Simulation summary

formula & case & method & remark & E$_{b}$ (positive if bound) vs. interstitial F 7.0 Å into amorphous InGaZnO$_{4}$, E$_{F}$ at the valence band maximum of amorphous InGaZnO$_{4}$ [eV] \\
\hline
Al on Ga's site with added F near the interface of amorphous SiO2 on amorphous InGaZnO4 (model 2) & 6.4 Å into the amorphous InGaZnO4 from interface 1 & r²SCAN & one site in one model; includes a wider rearrangement of the stack; its depth differs with its charge; not checked against measurements & 0.22 \\